hydroxylated α-Al2O3(0001) surface with 15.3 bridging OH groups per nm², C atom (in a molecule with no bond to the surface; bonded to 3 H and C; one of 6 alike) of intact adsorbed Mo(NtBu)2(NMe2)2, surface concentration Γ = 0.73 nm⁻²
functional: HSE06 ΔSCF on r2SCAN+rVV10 geometries
remark: its lab check passed, but had no case like this
core-level C 1s binding energy (from the vacuum level of the adsorbate-free surface, calibrated to one measured line): 289.17 eV